Relaxed structures from a DFT study of these cases:
- bis(acetylacetonato)dioxomolybdenum adsorbed on a full inhibitor layer of acetylacetone (enol) (bound by Hacac + OH* → C5H7O2* + H2O; 3.6 per nm²) on amorphous Al2O3 with 7.2 OH per nm²
- the reaction O-H* + MoO2(acac)2 → O-MoO2(acac)* + Hacac (MoO2(acac)2 = bis(acetylacetonato)dioxomolybdenum) at a full inhibitor layer of acetylacetone (enol) (bound by Hacac + OH* → C5H7O2* + H2O; 3.6 per nm²) on amorphous Al2O3 with 7.2 OH per nm²
- bis(acetylacetonato)dioxomolybdenum adsorbed on a full inhibitor layer of acetylacetone (enol) (bound by Hacac + OH* → C5H7O2* + H2O; 3.6 per nm²), less one molecule per cell, on amorphous Al2O3 with 7.2 OH per nm²
- the reaction O-H* + MoO2(acac)2 → O-MoO2(acac)* + Hacac (MoO2(acac)2 = bis(acetylacetonato)dioxomolybdenum) at a full inhibitor layer of acetylacetone (enol) (bound by Hacac + OH* → C5H7O2* + H2O; 3.6 per nm²), less one molecule per cell, on amorphous Al2O3 with 7.2 OH per nm²

They can include metastable forms and reference structures, such as a clean host or a free molecule. Learned potentials proposed many of the starting structures, and made any amorphous part.

A slab (Al36C30H52MoO71), relaxed in r2SCAN+rVV10 with the first 52 atoms held:
190
Lattice="10.3634 0 0 -0.0736 10.699 0 0 0 35" pbc="T T F"
H 0.559 4.656 6
H 9.607 0.713 6.199
H 5.632 10.403 6.731
O 0.467 5.129 6.829
O 9.748 10.666 6.761
H 9.216 6.821 7.071
O 5.081 10.394 7.52
H 5.85 3.325 7.611
H 1.074 0.032 7.696
O 8.667 6.339 7.703
O 9.895 2.857 7.856
O 7.309 9.059 7.923
O 7.394 1.112 8.008
O 5.21 2.731 8.013
O 2.407 3.369 8.13
Al 9.449 4.684 8.081
Al 1.776 5.05 8.104
O 2.843 6.349 8.106
Al 8.641 10.293 8.097
O 1.708 0.529 8.281
Al 1.059 2.227 8.485
Al 5.694 1.061 8.626
O 7.882 4.029 8.639
O 9.609 8.793 8.656
Al 8.473 2.212 8.85
Al 5.698 9.097 8.78
Al 8.071 7.672 8.858
O 3.776 9.044 9.201
Al 3.864 3.176 9.336
O 0.419 4.942 9.326
O 9.387 0.712 9.424
Al 3.141 7.388 9.432
O 4.031 1.361 9.509
O 6.329 7.542 9.528
Al 2.936 10.63 9.5
O 5.972 10.427 9.972
Al 6.879 4.149 10.114
O 0.801 2.328 10.245
O 5.134 4.168 10.174
Al 10.305 8.272 10.16
O 1.593 7.613 10.329
O 9.011 7.104 10.36
O 7.605 2.534 10.503
O 2.728 4.054 10.619
Al 0.226 0.58 10.739
O 4.096 6.629 10.674
Al 0.954 4.024 10.781
O 1.936 10.629 10.955
O 7.274 5.504 11.122
Al 5.875 6.843 11.183
O 9.971 9.604 11.252
Al 4.009 4.947 11.604
Al 5.908 10.122 11.649
Al 8.883 5.947 11.726
O 10.029 4.578 11.926
Al 8.036 1.827 12.087
Al 1.998 7.267 12.06
O 9.726 1.279 12.214
O 6.422 8.443 12.207
O 2.471 5.645 12.535
O 4.413 10.492 12.537
O 6.874 0.596 12.576
O 5.233 5.971 12.603
O 0.273 7.414 12.633
O 4.561 3.524 12.717
Al 2.556 10.415 12.687
Al 10.099 9.119 12.895
O 2.735 8.553 13.032
O 7.734 3.169 13.185
O 2.367 1.379 13.38
O 8.625 5.931 13.599
O 0.835 10.246 13.58
Al 6.061 3.295 13.73
Al 0.319 1.226 13.76
Al 3.551 2.562 13.815
Al 9.566 4.309 13.803
Al 7.117 8.447 13.894
O 0.384 2.982 14.03
O 8.878 8.555 14.024
Al 5.411 0.201 14.059
Al 2.288 5.32 14.259
Al 5.172 6.099 14.301
Al 10.015 7.002 14.401
O 5.124 1.883 14.482
H 1.228 3.26 14.487
O 0.585 5.5 14.563
O 2.749 3.757 14.784
O 6.036 4.65 14.849
O 3.518 6.554 14.798
O 6.516 7.108 14.842
O 6.722 9.957 14.764
Al 2.922 8.293 14.862
O 9.314 1.104 15.009
O 3.971 9.887 14.988
O 1.054 8.096 15.13
Al 7.544 5.559 15.375
O 8.695 4.122 15.453
H 0.642 8.894 15.517
Al 8.055 10.614 15.796
H 4.046 10.031 15.954
O 9.015 6.7 16.067
Al 9.004 2.545 16.189
O 7.469 1.519 16.388
O 9.641 9.803 16.475
O 0.442 2.464 16.72
O 3.203 8.324 16.691
H 2.909 3.34 16.842
H 1.631 10.539 17.04
H 6.828 1.631 17.092
O 6.757 5.63 17.108
H 2.833 5.787 17.148
H 1.027 7.412 17.082
H 0.855 5.682 17.158
C 9.417 6.622 17.311
O 7.236 9.793 17.379
H 4.539 5.917 17.461
H 2.89 1.783 17.635
C 0.495 6.62 17.595
C 2.548 2.818 17.735
C 10.006 10.109 17.674
C 1.062 2.881 17.759
C 3.556 6.237 17.818
C 3.484 7.734 17.784
C 1.091 10.243 17.936
O 4.109 10.603 17.949
O 8.596 3.009 18.029
C 7.236 6 18.218
H 1.496 9.292 18.287
C 8.549 6.441 18.369
C 7.769 9.874 18.527
H 2.985 3.245 18.637
H 1.339 0.275 18.727
H 0.691 6.626 18.663
C 9.105 10.234 18.72
H 3.412 5.857 18.83
C 0.393 3.335 18.9
C 3.711 8.476 18.937
C 3.897 9.896 18.944
C 9.365 3.288 18.999
H 5.801 4.973 19.427
C 6.354 5.914 19.427
H 8.959 6.551 19.363
H 5.62 6.722 19.373
H 6.113 8.906 19.451
H 0.972 3.671 19.75
C 6.94 9.555 19.732
H 9.49 10.37 19.722
H 3.684 7.958 19.887
H 6.52 10.483 20.131
H 4.245 0.889 20.248
H 7.695 3.822 20.224
C 8.719 3.478 20.342
H 6.929 6.026 20.345
C 3.8 10.565 20.306
H 7.556 9.09 20.504
H 2.753 10.571 20.618
O 0.099 7.753 20.702
H 8.685 2.501 20.837
H 1.036 1.772 21.037
H 9.281 4.165 20.977
H 4.345 10.012 21.077
H 4.928 7.804 21.652
C 1.066 1.596 22.119
H 4.48 6.169 22.078
O 0.901 9.942 22.17
O 2.319 7.526 22.258
C 0.353 0.314 22.402
H 2.115 1.51 22.403
Mo 0.33 7.829 22.376
C 4.622 7.17 22.489
H 0.6 2.449 22.609
H 6.476 9.597 22.756
C 9.384 0.346 22.873
O 8.956 8.699 22.902
O 10.235 6.308 22.974
C 3.327 7.665 23.048
H 8.928 1.307 23.059
C 8.548 9.914 23.078
H 5.414 7.156 23.235
C 7.126 10.015 23.528
H 6.906 0.345 23.724
C 3.261 8.221 24.315
O 0.922 8.493 24.391
H 6.991 9.413 24.429
H 4.18 8.318 24.873
C 2.055 8.619 24.926
C 2.08 9.216 26.302
H 1.657 10.222 26.253
H 3.083 9.265 26.719
H 1.434 8.631 26.958

A slab (Al36C30H52MoO71), relaxed in r2SCAN+rVV10 with the first 52 atoms held:
190
Lattice="10.3634 0 0 -0.0736 10.699 0 0 0 35" pbc="T T F"
H 0.559 4.656 6
H 9.607 0.713 6.199
H 5.632 10.403 6.731
O 0.467 5.129 6.829
O 9.748 10.666 6.761
H 9.216 6.821 7.071
O 5.081 10.394 7.52
H 5.85 3.325 7.611
H 1.074 0.032 7.696
O 8.667 6.339 7.703
O 9.895 2.857 7.856
O 7.309 9.059 7.923
O 7.394 1.112 8.008
O 5.21 2.731 8.013
O 2.407 3.369 8.13
Al 9.449 4.684 8.081
Al 1.776 5.05 8.104
O 2.843 6.349 8.106
Al 8.641 10.293 8.097
O 1.708 0.529 8.281
Al 1.059 2.227 8.485
Al 5.694 1.061 8.626
O 7.882 4.029 8.639
O 9.609 8.793 8.656
Al 8.473 2.212 8.85
Al 5.698 9.097 8.78
Al 8.071 7.672 8.858
O 3.776 9.044 9.201
Al 3.864 3.176 9.336
O 0.419 4.942 9.326
O 9.387 0.712 9.424
Al 3.141 7.388 9.432
O 4.031 1.361 9.509
O 6.329 7.542 9.528
Al 2.936 10.63 9.5
O 5.972 10.427 9.972
Al 6.879 4.149 10.114
O 0.801 2.328 10.245
O 5.134 4.168 10.174
Al 10.305 8.272 10.16
O 1.593 7.613 10.329
O 9.011 7.104 10.36
O 7.605 2.534 10.503
O 2.728 4.054 10.619
Al 0.226 0.58 10.739
O 4.096 6.629 10.674
Al 0.954 4.024 10.781
O 1.936 10.629 10.955
O 7.274 5.504 11.122
Al 5.875 6.843 11.183
O 9.971 9.604 11.252
Al 4.009 4.947 11.604
Al 5.915 10.118 11.646
Al 8.884 5.949 11.726
O 10.024 4.577 11.922
Al 8.038 1.826 12.087
Al 1.993 7.264 12.056
O 9.727 1.277 12.214
O 6.425 8.44 12.209
O 2.475 5.648 12.538
O 4.418 10.498 12.516
O 6.883 0.589 12.579
O 5.229 5.977 12.61
O 0.263 7.409 12.624
O 4.566 3.526 12.714
Al 2.565 10.414 12.686
Al 10.102 9.119 12.894
O 2.73 8.55 13.019
O 7.739 3.17 13.185
O 2.37 1.38 13.379
O 8.619 5.927 13.602
O 0.837 10.247 13.579
Al 6.063 3.297 13.73
Al 0.327 1.228 13.757
Al 3.556 2.563 13.814
Al 9.554 4.298 13.8
Al 7.115 8.441 13.896
Al 5.415 0.196 14.049
O 0.387 2.985 14.013
O 8.877 8.555 14.024
Al 2.288 5.324 14.262
Al 5.167 6.101 14.309
Al 10.014 6.998 14.393
O 5.131 1.88 14.472
H 1.222 3.265 14.483
O 0.58 5.493 14.55
O 2.756 3.763 14.776
O 3.514 6.562 14.823
O 6.725 9.95 14.771
O 6.033 4.651 14.852
O 6.517 7.105 14.853
Al 2.912 8.304 14.851
O 3.965 9.879 14.939
O 9.323 1.115 15.015
O 1.05 8.087 15.112
Al 7.543 5.556 15.378
O 8.682 4.112 15.458
H 0.637 8.886 15.496
Al 8.078 10.592 15.787
H 4.016 10.107 15.904
O 9.029 6.691 16.07
Al 8.988 2.538 16.201
O 7.467 1.473 16.391
O 9.699 9.819 16.427
O 0.428 2.563 16.717
O 3.141 8.387 16.698
H 1.02 5.878 16.837
H 2.819 3.591 16.872
H 1.668 10.632 16.888
H 6.78 1.571 17.053
O 6.789 5.606 17.13
C 9.483 6.535 17.289
H 0.997 7.561 17.267
O 7.325 9.697 17.399
O 4.303 0.119 17.468
H 2.922 5.96 17.485
C 0.571 6.597 17.527
H 2.949 2.006 17.556
C 10.091 10.121 17.618
C 2.517 2.997 17.739
H 4.645 6.155 17.652
C 1.031 2.922 17.789
C 3.573 7.972 17.817
C 1.171 10.387 17.823
C 3.681 6.497 18.041
O 8.564 2.925 18.066
C 7.335 5.848 18.242
H 1.667 9.524 18.268
C 8.666 6.25 18.364
H 1.365 0.521 18.517
C 7.903 9.706 18.527
H 0.804 6.33 18.552
C 4.206 10.256 18.578
H 2.931 3.406 18.661
C 9.225 10.134 18.698
C 3.939 8.876 18.815
C 0.354 3.186 18.981
C 9.327 3.101 19.065
H 3.615 6.241 19.1
H 9.125 6.245 19.343
H 5.9 4.768 19.401
C 6.516 5.663 19.486
H 6.237 8.751 19.454
H 5.434 1.07 19.566
H 5.84 6.515 19.582
C 7.179 9.206 19.741
H 9.626 10.242 19.697
C 4.566 0.442 19.779
H 4.102 8.489 19.814
H 3.712 1.114 19.913
H 0.919 3.448 19.865
H 7.599 3.241 20.324
H 7.806 8.491 20.28
C 8.68 3.173 20.421
H 7.145 5.624 20.373
H 6.981 10.04 20.42
H 1.176 0.424 20.67
O 0.848 6.068 20.719
H 4.653 10.581 20.699
H 8.925 2.263 20.977
H 9.061 4.02 20.996
C 1.303 0.308 21.749
O 0.731 8.718 21.786
H 5.326 7.469 22.022
H 2.044 1.029 22.089
C 1.637 9.605 22.056
H 0.334 0.516 22.207
Mo 0.491 6.788 22.206
O 9.158 6.812 22.287
O 2.674 6.973 22.566
C 2.891 9.316 22.551
C 3.389 8.001 22.693
H 3.569 10.141 22.71
C 4.848 7.79 22.953
O 0.829 5.071 23.224
H 5.347 8.696 23.293
H 4.986 6.985 23.675
H 2.444 3.084 23.865
H 0.779 2.735 24.298
O 0.653 7.578 24.263
C 1.309 4.79 24.382
C 1.644 3.344 24.563
C 1.144 7.061 25.301
C 1.513 5.706 25.401
H 1.961 3.118 25.578
H 2.035 8.754 26.208
H 1.923 5.348 26.333
C 1.32 7.973 26.479
H 0.373 8.47 26.693
H 1.673 7.453 27.367

A slab (Al36C30H52MoO71), relaxed in r2SCAN+rVV10 with the first 52 atoms held:
190
Lattice="10.3634 0 0 -0.0736 10.699 0 0 0 35" pbc="T T F"
H 0.559 4.656 6
H 9.607 0.713 6.199
H 5.632 10.403 6.731
O 0.467 5.129 6.829
O 9.748 10.666 6.761
H 9.216 6.821 7.071
O 5.081 10.394 7.52
H 5.85 3.325 7.611
H 1.074 0.032 7.696
O 8.667 6.339 7.703
O 9.895 2.857 7.856
O 7.309 9.059 7.923
O 7.394 1.112 8.008
O 5.21 2.731 8.013
O 2.407 3.369 8.13
Al 9.449 4.684 8.081
Al 1.776 5.05 8.104
O 2.843 6.349 8.106
Al 8.641 10.293 8.097
O 1.708 0.529 8.281
Al 1.059 2.227 8.485
Al 5.694 1.061 8.626
O 7.882 4.029 8.639
O 9.609 8.793 8.656
Al 8.473 2.212 8.85
Al 5.698 9.097 8.78
Al 8.071 7.672 8.858
O 3.776 9.044 9.201
Al 3.864 3.176 9.336
O 0.419 4.942 9.326
O 9.387 0.712 9.424
Al 3.141 7.388 9.432
O 4.031 1.361 9.509
O 6.329 7.542 9.528
Al 2.936 10.63 9.5
O 5.972 10.427 9.972
Al 6.879 4.149 10.114
O 0.801 2.328 10.245
O 5.134 4.168 10.174
Al 10.305 8.272 10.16
O 1.593 7.613 10.329
O 9.011 7.104 10.36
O 7.605 2.534 10.503
O 2.728 4.054 10.619
Al 0.226 0.58 10.739
O 4.096 6.629 10.674
Al 0.954 4.024 10.781
O 1.936 10.629 10.955
O 7.274 5.504 11.122
Al 5.875 6.843 11.183
O 9.971 9.604 11.252
Al 4.009 4.947 11.604
Al 5.906 10.117 11.647
Al 8.882 5.947 11.727
O 10.034 4.583 11.931
Al 8.033 1.828 12.088
Al 2 7.269 12.062
O 9.725 1.28 12.213
O 6.425 8.442 12.206
O 2.471 5.646 12.535
O 4.411 10.49 12.533
O 6.869 0.595 12.575
O 5.234 5.97 12.602
O 0.275 7.419 12.64
O 4.554 3.526 12.718
Al 2.556 10.414 12.687
Al 10.098 9.123 12.895
O 2.737 8.553 13.036
O 7.722 3.166 13.181
O 2.368 1.378 13.382
O 8.629 5.935 13.603
O 0.834 10.247 13.58
Al 6.056 3.297 13.727
Al 0.32 1.229 13.759
Al 3.55 2.562 13.818
Al 9.591 4.324 13.812
Al 7.119 8.447 13.894
Al 5.42 0.207 14.047
O 0.393 2.985 14.033
O 8.881 8.56 14.031
Al 2.292 5.32 14.26
Al 5.175 6.1 14.299
Al 10.019 7.011 14.41
O 5.123 1.883 14.48
H 1.242 3.258 14.49
O 0.59 5.507 14.568
O 2.748 3.756 14.789
O 6.035 4.651 14.845
O 3.521 6.554 14.794
O 6.517 7.109 14.841
O 6.723 9.96 14.756
Al 2.931 8.292 14.867
O 9.314 1.106 15.003
O 3.977 9.886 14.986
O 1.066 8.1 15.145
O 8.7 4.122 15.447
Al 7.546 5.556 15.369
H 0.655 8.905 15.518
Al 8.059 10.611 15.788
H 4.063 10.015 15.951
O 9.016 6.701 16.074
Al 9.005 2.545 16.186
O 7.475 1.514 16.39
O 9.643 9.81 16.474
O 0.438 2.46 16.728
O 3.243 8.322 16.702
H 2.905 3.291 16.863
H 6.843 1.625 17.102
O 6.754 5.619 17.098
H 2.824 5.761 17.081
H 1.02 7.402 17.085
H 1.619 10.559 17.075
H 0.841 5.674 17.228
C 9.406 6.626 17.322
O 7.23 9.774 17.349
H 4.526 5.88 17.419
C 0.482 6.63 17.622
H 2.875 1.746 17.692
C 9.993 10.102 17.681
C 2.538 2.785 17.762
C 1.051 2.852 17.781
C 3.538 6.191 17.772
C 3.469 7.689 17.786
O 8.587 3.02 18.022
C 1.076 10.225 17.957
O 4.068 10.559 18.129
C 7.222 5.984 18.213
H 1.479 9.257 18.261
C 8.53 6.437 18.374
C 7.747 9.846 18.504
H 2.972 3.227 18.66
H 0.667 6.675 18.692
C 9.079 10.217 18.717
H 1.326 0.22 18.78
H 3.38 5.781 18.771
C 0.378 3.285 18.927
C 9.347 3.263 19.007
C 3.641 8.38 18.979
C 3.825 9.797 19.073
H 5.785 4.932 19.395
C 6.332 5.876 19.414
H 8.931 6.547 19.371
H 5.594 6.682 19.367
H 6.082 8.858 19.387
C 6.905 9.501 19.691
H 9.449 10.341 19.725
H 0.952 3.589 19.792
H 3.571 7.816 19.901
H 6.479 10.421 20.105
H 7.649 3.741 20.217
C 8.687 3.445 20.345
H 6.9 5.977 20.339
H 3.972 0.748 20.453
H 7.514 9.02 20.459
C 3.703 10.374 20.477
O 0.015 7.816 20.736
H 8.696 2.474 20.853
H 2.703 10.181 20.873
H 9.216 4.163 20.975
H 0.963 1.566 21.099
H 4.407 9.893 21.164
H 4.789 7.589 21.652
H 4.356 5.929 21.989
C 0.966 1.426 22.187
O 2.206 7.324 22.266
Mo 0.223 7.669 22.41
O 0.855 9.781 22.438
C 0.257 0.145 22.488
H 2.005 1.365 22.506
C 4.503 6.905 22.456
H 0.471 2.289 22.63
H 6.379 9.318 22.641
C 9.238 0.17 22.791
O 10.073 6.101 22.81
H 8.746 1.13 22.853
O 8.863 8.525 22.999
C 8.416 9.739 23.043
C 3.216 7.358 23.066
H 5.308 6.849 23.186
C 6.969 9.835 23.402
H 6.705 0.167 23.475
H 6.797 9.32 24.35
C 3.153 7.768 24.388
O 0.82 8.074 24.481
H 4.071 7.785 24.957
C 1.95 8.111 25.035
C 1.973 8.536 26.474
H 1.618 9.567 26.539
H 2.964 8.468 26.916
H 1.271 7.921 27.038

A slab (Al36C20H38O65), relaxed in r2SCAN+rVV10 with the first 52 atoms held:
159
Lattice="10.3634 0 0 -0.0736 10.699 0 0 0 30" pbc="T T F"
H 0.559 4.656 6
H 9.607 0.713 6.199
H 5.632 10.403 6.731
O 0.467 5.129 6.829
O 9.748 10.666 6.761
H 9.216 6.821 7.071
O 5.081 10.394 7.52
H 5.85 3.325 7.611
H 1.074 0.032 7.696
O 8.667 6.339 7.703
O 9.895 2.857 7.856
O 7.309 9.059 7.923
O 7.394 1.112 8.008
O 5.21 2.731 8.013
O 2.407 3.369 8.13
Al 9.449 4.684 8.081
Al 1.776 5.05 8.104
O 2.843 6.349 8.106
Al 8.641 10.293 8.097
O 1.708 0.529 8.281
Al 1.059 2.227 8.485
Al 5.694 1.061 8.626
O 7.882 4.029 8.639
O 9.609 8.793 8.656
Al 8.473 2.212 8.85
Al 5.698 9.097 8.78
Al 8.071 7.672 8.858
O 3.776 9.044 9.201
Al 3.864 3.176 9.336
O 0.419 4.942 9.326
O 9.387 0.712 9.424
Al 3.141 7.388 9.432
O 4.031 1.361 9.509
O 6.329 7.542 9.528
Al 2.936 10.63 9.5
O 5.972 10.427 9.972
Al 6.879 4.149 10.114
O 0.801 2.328 10.245
O 5.134 4.168 10.174
Al 10.305 8.272 10.16
O 1.593 7.613 10.329
O 9.011 7.104 10.36
O 7.605 2.534 10.503
O 2.728 4.054 10.619
Al 0.226 0.58 10.739
O 4.096 6.629 10.674
Al 0.954 4.024 10.781
O 1.936 10.629 10.955
O 7.274 5.504 11.122
Al 5.875 6.843 11.183
O 9.971 9.604 11.252
Al 4.009 4.947 11.604
Al 5.908 10.122 11.649
Al 8.882 5.947 11.722
O 10.027 4.578 11.923
Al 8.033 1.826 12.087
Al 2.003 7.266 12.059
O 9.725 1.275 12.222
O 6.416 8.442 12.204
O 2.477 5.645 12.535
O 4.409 10.491 12.532
O 6.877 0.591 12.579
O 5.234 5.972 12.606
O 0.278 7.414 12.628
O 4.557 3.528 12.725
Al 2.555 10.411 12.689
Al 10.099 9.118 12.891
O 2.737 8.55 13.034
O 7.728 3.162 13.189
O 2.358 1.379 13.382
O 8.624 5.932 13.591
O 0.835 10.24 13.584
Al 6.057 3.288 13.743
Al 0.331 1.225 13.763
Al 3.541 2.565 13.819
Al 9.576 4.318 13.797
Al 7.116 8.444 13.886
O 0.383 2.984 14.025
O 8.873 8.543 14.001
Al 5.39 0.195 14.062
Al 2.293 5.318 14.26
Al 5.172 6.096 14.304
Al 10.016 7.002 14.389
O 5.106 1.878 14.481
H 1.217 3.262 14.5
O 0.588 5.501 14.545
O 2.746 3.757 14.796
O 3.519 6.554 14.805
O 6.52 7.106 14.842
O 6.704 9.946 14.763
O 6.037 4.65 14.86
Al 2.919 8.296 14.866
O 3.944 9.901 14.984
O 9.356 1.097 15.055
O 1.051 8.092 15.132
O 8.702 4.144 15.444
Al 7.551 5.568 15.365
H 0.625 8.886 15.506
Al 8.008 10.658 15.782
H 3.991 10.08 15.951
O 9.049 6.694 16.058
O 7.392 1.609 16.213
Al 8.989 2.566 16.172
O 9.516 9.714 16.452
O 0.421 2.584 16.724
O 3.195 8.33 16.693
H 1.485 10.657 16.84
H 6.699 1.744 16.862
H 2.838 3.431 16.935
H 0.919 5.591 17.009
O 6.793 5.661 17.117
H 1.108 7.319 17.069
H 2.938 5.827 17.259
C 9.489 6.545 17.282
O 7.159 10.027 17.428
H 4.649 6.021 17.497
C 0.576 6.493 17.527
C 9.949 10.106 17.603
H 2.879 1.88 17.731
O 4.081 0.002 17.801
C 0.998 2.88 17.826
C 2.485 2.9 17.823
C 3.545 7.808 17.803
C 1.047 10.259 17.756
C 3.672 6.319 17.886
O 8.525 2.913 18.007
H 1.52 9.298 17.955
C 7.307 5.981 18.226
C 8.647 6.351 18.356
H 1.351 0.226 18.584
H 0.797 6.408 18.588
C 7.728 10.159 18.554
H 2.885 3.342 18.736
C 9.107 10.357 18.677
C 3.851 10.042 18.841
H 3.584 5.964 18.913
C 3.77 8.614 18.912
C 0.283 3.138 19.001
C 9.255 3.084 19.035
H 9.083 6.385 19.344
H 5.807 5.05 19.436
H 5.801 6.81 19.448
C 6.45 5.929 19.452
H 9.541 10.603 19.636
H 6.192 9.276 19.717
H 6.336 0.325 19.808
C 6.877 10.122 19.78
H 0.828 3.336 19.914
H 3.849 8.143 19.885
H 4.198 1.09 20.075
C 3.766 0.093 20.154
H 7.543 3.578 20.217
H 2.696 0.204 20.359
C 8.539 3.162 20.352
H 7.052 5.948 20.358
H 8.421 2.144 20.737
H 7.473 10.063 20.69
H 4.128 10.254 20.997
H 9.098 3.738 21.09

A slab (Al36C20H38O65), relaxed in r2SCAN+rVV10 with the first 52 atoms held:
159
Lattice="10.3634 0 0 -0.0736 10.699 0 0 0 30" pbc="T T F"
H 0.559 4.656 6
H 9.607 0.713 6.199
H 5.632 10.403 6.731
O 0.467 5.129 6.829
O 9.748 10.666 6.761
H 9.216 6.821 7.071
O 5.081 10.394 7.52
H 5.85 3.325 7.611
H 1.074 0.032 7.696
O 8.667 6.339 7.703
O 9.895 2.857 7.856
O 7.309 9.059 7.923
O 7.394 1.112 8.008
O 5.21 2.731 8.013
O 2.407 3.369 8.13
Al 9.449 4.684 8.081
Al 1.776 5.05 8.104
O 2.843 6.349 8.106
Al 8.641 10.293 8.097
O 1.708 0.529 8.281
Al 1.059 2.227 8.485
Al 5.694 1.061 8.626
O 7.882 4.029 8.639
O 9.609 8.793 8.656
Al 8.473 2.212 8.85
Al 5.698 9.097 8.78
Al 8.071 7.672 8.858
O 3.776 9.044 9.201
Al 3.864 3.176 9.336
O 0.419 4.942 9.326
O 9.387 0.712 9.424
Al 3.141 7.388 9.432
O 4.031 1.361 9.509
O 6.329 7.542 9.528
Al 2.936 10.63 9.5
O 5.972 10.427 9.972
Al 6.879 4.149 10.114
O 0.801 2.328 10.245
O 5.134 4.168 10.174
Al 10.305 8.272 10.16
O 1.593 7.613 10.329
O 9.011 7.104 10.36
O 7.605 2.534 10.503
O 2.728 4.054 10.619
Al 0.226 0.58 10.739
O 4.096 6.629 10.674
Al 0.954 4.024 10.781
O 1.936 10.629 10.955
O 7.274 5.504 11.122
Al 5.875 6.843 11.183
O 9.971 9.604 11.252
Al 4.009 4.947 11.604
Al 5.907 10.121 11.649
Al 8.882 5.948 11.724
O 10.027 4.577 11.922
Al 8.033 1.827 12.087
Al 2.002 7.266 12.06
O 9.724 1.276 12.221
O 6.418 8.442 12.203
O 2.474 5.644 12.534
O 4.409 10.489 12.533
O 6.873 0.595 12.579
O 5.233 5.972 12.605
O 0.277 7.415 12.628
O 4.557 3.528 12.724
Al 2.554 10.412 12.69
Al 10.099 9.118 12.892
O 2.735 8.55 13.036
O 7.729 3.165 13.188
O 2.359 1.38 13.379
O 8.624 5.933 13.592
O 0.835 10.242 13.582
Al 6.057 3.29 13.741
Al 0.326 1.225 13.765
Al 3.541 2.566 13.819
Al 9.572 4.316 13.798
Al 7.116 8.443 13.887
O 0.381 2.983 14.029
O 8.874 8.544 14.004
Al 5.395 0.198 14.058
Al 2.29 5.318 14.259
Al 5.17 6.097 14.303
Al 10.014 7.002 14.391
O 5.107 1.879 14.48
H 1.216 3.261 14.503
O 0.586 5.501 14.547
O 2.744 3.757 14.795
O 3.517 6.554 14.8
O 6.518 7.106 14.841
O 6.706 9.947 14.76
O 6.035 4.651 14.858
Al 2.917 8.294 14.869
O 3.948 9.898 14.987
O 9.349 1.094 15.051
O 1.049 8.092 15.134
O 8.699 4.141 15.443
Al 7.548 5.566 15.369
H 0.623 8.882 15.518
Al 8.009 10.652 15.787
H 4.001 10.065 15.953
O 9.041 6.694 16.064
O 7.395 1.602 16.226
Al 8.987 2.563 16.172
O 9.522 9.719 16.465
O 0.415 2.566 16.73
O 3.199 8.326 16.696
H 6.709 1.739 16.882
H 2.837 3.388 16.935
H 1.497 10.631 16.887
H 0.895 5.584 17.066
O 6.787 5.653 17.116
H 1.098 7.313 17.057
H 2.925 5.798 17.198
C 9.473 6.559 17.292
O 7.155 10.009 17.417
H 4.631 5.984 17.467
C 0.559 6.51 17.545
C 9.942 10.104 17.623
H 2.863 1.85 17.763
C 0.99 2.871 17.831
C 2.479 2.875 17.831
C 3.649 6.277 17.846
C 3.527 7.769 17.797
C 1.039 10.246 17.799
O 3.986 10.666 17.909
O 8.518 2.935 18.003
H 1.501 9.283 18.016
C 7.291 5.979 18.227
C 8.624 6.369 18.363
C 7.711 10.145 18.55
H 1.336 0.218 18.625
H 0.777 6.464 18.609
H 2.88 3.331 18.737
C 9.088 10.351 18.688
H 3.545 5.9 18.864
C 3.736 8.538 18.935
C 3.819 9.968 18.92
C 0.275 3.15 19
C 9.246 3.111 19.03
H 5.796 5.02 19.42
C 6.426 5.908 19.446
H 9.055 6.411 19.353
H 5.765 6.78 19.444
H 6.18 9.238 19.701
H 9.509 10.597 19.653
H 6.285 0.289 19.778
C 6.847 10.1 19.765
H 0.819 3.349 19.914
H 3.797 8.033 19.892
H 4.105 0.983 20.21
H 7.48 3.443 20.191
C 8.532 3.218 20.349
C 3.652 10.662 20.263
H 7.02 5.929 20.358
H 2.658 0.006 20.502
H 7.433 10.06 20.682
H 8.603 2.255 20.865
H 8.988 3.969 20.995
H 4.14 10.118 21.073
